DFT results

compound & symmetry & case & method & remark & theoretical largest gap near EF [eV] & theoretical HOMO-LUMO gap [eV] & net magnetic moment of the simulation cell (spin only) [Bohr magnetons] & highest spin moment of any atom [Bohr magnetons] \\
\hline
monoclinic ordered Mg0.5Zn0.5Se0.75Te0.25 & Cm & neutral vacancy on the Mg sublattice (VMg) (site 1 of 2), 32-atom cell & DD-r2SCANH & doubtful: the moment doesn't fit the electron count, so bands are partly filled on this k-mesh & 2.109 & 0.000 & 1.5 & 0.555 \\